When N_{O} in anticotunnite Li2O (at the chemical potential limit most favorable to the defect) is calculated with r2SCAN with HSE06 band edges, the formation energy at the VBM for charge state +3 is -0.68 eV, the formation energy at the VBM for charge state +2 is -0.77 eV, the formation energy at the VBM for charge state +1 is 0.05 eV, the formation energy at the VBM for charge state 0 is 1.42 eV and the formation energy at the VBM for charge state -1 is 4.10 eV.

We ran HSE06 hybrid DFT on the WMo2Se6 (0001) surface (P-6m2) (terminated by Se over Mo, Se and Se, from the bulk band edges) and found that its E_vac − E_VBM is 5.32 eV.

When Va_{Na} in Na2Ba2UO2S4 (P-1) is calculated with r2SCAN with HSE06 band edges (remark: further charges may be stable), the 0–0 transition energy for electron capture starting from charge state 0 is 1.92 eV, the relaxation energy for electron capture in charge state 0 is 0.66 eV, the ⟨ħω⟩ (e⁻ capture, initial q = 0) is 28 meV, the lower limit of the Huang-Rhys parameter for electron capture at q = 0 is 23.1, the classical ΔEb for nonradiative electron capture at charge 0 is 0.61 eV and the PL peak position for radiative electron capture by the 0 charge state is 1.26 eV.

When Si_{Ga} in chalcopyrite-ordered InGaAs2 (at the chemical potential limit most favorable to the defect) is calculated with r2SCAN+rVV10 with HSE06 band edges (remark: further charges may be stable), the energy of defect formation with the Fermi level at the gap centre is 0.06 eV.

We ran r2SCAN with HSE06 band edges on H_{i} in HfTiO4 (P-1) (remark: further charges may be stable) and found that its (+1/0) charge transition level above the VBM is 4.04 eV and its (+1/0) charge transition level below the CBM is 0.87 eV.

When a Sr_{Hf}-Sr_{Hf} pair in HfZrO4 (Pc) (ordered alloy structure) is calculated with HSE06 hybrid DFT (remark: the host may rearrange around Sr_Hf–Sr_Hf(+1); a lower state of Sr_Hf–Sr_Hf(+1) may be missing; shallow levels aren't counted), the most positive stable charge state is 1 e.

When Mg_{Cu} in Cu3In2GaSe6 (C2) (2b lattice site, (x, y, z) = (0, 0.25, 0.5), growth limit where this defect forms most easily) is calculated with r2SCAN with HSE06 band edges, the formation energy at the VBM for charge state +1 is -0.37 eV and the formation energy at the VBM for charge state 0 is 0.57 eV.

When N_{S} in Sr2ZnS3 (Pnma) (Wyckoff position 4c at (0.01, 0.25, 0.4), growth conditions giving the defect its lowest formation energy) is calculated with r2SCAN with HSE06 band edges, the formation energy at the VBM for charge state +3 is 1.62 eV, the formation energy at the VBM for charge state +2 is 1.88 eV, the formation energy at the VBM for charge state 0 is 3.05 eV and the formation energy at the VBM for charge state -1 is 4.37 eV.

We ran HSE06 hybrid DFT on a Na_{Zn}-Va_{Zn} pair in wurtzite ZnO (remark: a level of Na_Zn may be missing) and found that its association energy (Na_{Zn}′ + Va_{Zn}′ ⇌ (Na_{Zn}–Va_{Zn})′′, positive means attraction) is -0.03 eV and its association energy (Na_{Zn}′ + Va_{Zn}′′ ⇌ (Na_{Zn}–Va_{Zn})′′′, positive means attraction) is -0.77 eV.

When the (01-12) surface of LaSb5O12 (R-3m) (ending in 2 O over LaSb, from the bulk band edges) is calculated with HSE06 hybrid DFT, the E_vac − E_VBM is 7.45 eV.

We ran r2SCAN with HSE06 band edges on O vacancy in CaBi2O4 (C2/c) (site 8f at 0.1 0.06 0.28, in the growth that favours it most) (remark: further charges may be stable) and found that its energy of defect formation with the Fermi level at the gap centre is 0.62 eV.

When N_{S} in MgCd4S5 (R3m) (at (0, 0, 0.35), Wyckoff 3a) is calculated with r2SCAN+rVV10 with HSE06 band edges (remark: further charges may be stable), the emission linewidth at room temperature for electron capture by the 0 charge state is 0.43 eV.

When the Ba7In2Se6F8 (010) surface (C2/m) (terminated by Ba7In2Se6F8 over Ba7In2Se6F8, from the bulk band edges) is calculated with HSE06 hybrid DFT, the E_vac − E_VBM is 4.70 eV.

When BiO(IO3) (Pca21) is calculated with r2SCAN+rVV10, the electron affinity (EA) of a single layer is 3.15 eV, the monolayer thickness t (top to bottom atomic plane) is 9.21 Å, the layer-to-layer distance in the crystal is 11.02 Å and the d_min (interlayer, atom to atom) is 2.75 Å.

We ran r2SCAN meta-GGA on the Ca4Nb2O9 (10-1) surface (P21/c) (terminated by O over CaO2) and found that its energy of occupied surface states above the valence band maximum is 1.31 eV and its azimuthally averaged tensile surface stress is -0.3 N/m.

We ran HSE06 hybrid DFT on a C_{O}-Mg_{Zr} pair in baddeleyite (ZrO2) and found that its metastable (+1/0) charge transition level above the VBM is 3.55 eV, its metastable (+1/0) charge transition level below the CBM is 1.66 eV, its metastable (0/-1) charge transition level above the VBM is 3.73 eV, its metastable (0/-1) charge transition level below the CBM is 1.47 eV, its metastable (-1/-2) charge transition level above the VBM is 3.54 eV and its metastable (-1/-2) charge transition level below the CBM is 1.67 eV.

We ran r2SCAN meta-GGA on the SrGa2B2O7 (111) surface (Cmcm) (terminated by a half layer of O over GaB, O, a half layer of O and O, from the bulk band edges) and found that its conduction band minimum below the vacuum level is 3.27 eV.

When the GdAgSe2 (100) surface (I41md) (terminated by GdAgSe2 over GdAgSe2) is calculated with r2SCAN+rVV10, the outward shift δz of outer Gd atoms with respect to mid-slab is -0.09 Å.

We ran HSE06 hybrid DFT on a Si_{Ga}-Va_{N} pair in wurtzite GaN (P63mc) and found that its association energy (EF at midgap, positive means attraction) is -1.35 eV, its association energy (EF at the CBM, positive means attraction) is -0.14 eV and its association energy (neutral defects, positive means attraction) is -0.14 eV.

We ran r2SCAN with HSE06 band edges on Ag2CdSiSe2S2 (C2) and found that its p-type Fermi-level pinning energy relative to the valence band maximum is 0.23 eV and its n-type Fermi-level limit below the conduction band edge is 0.67 eV.

When the NbIrS4 (001) surface (Pmn21) (terminated by S over S, S, S and Nb2Ir2, from the bulk band edges) is calculated with HSE06 hybrid DFT, the conduction band minimum below the vacuum level is 5.52 eV.

We ran HSE06 hybrid DFT on the Cu4CdZnSn2S8 (001) surface (P-42m) (terminated by a half layer of Cu over 2 S and ZnSn, from the bulk band edges) and found that its conduction band minimum below the vacuum level is 4.37 eV.

We ran r2SCAN+rVV10 with HSE06 band edges on Sb_{Ge} in GeS2 (P42/nmc) (at the chemical potential limit most favorable to the defect) and found that its formation energy at the VBM for charge state +1 is 0.24 eV, its formation energy at the VBM for charge state 0 is 1.36 eV and its formation energy at the VBM for charge state -1 is 2.72 eV.

We ran r2SCAN+rVV10 on C13H7CdNO5 (P-1) and found that its E_exfol is 19.5 meV/Å^2, its energy per atom required to isolate a layer from the bulk is 31 meV per atom, its ionization potential (IP) of the isolated layer is 6.22 eV, its electron affinity (EA) of a single layer is 2.80 eV and its monolayer thickness t (top to bottom atomic plane) is 7.71 Å.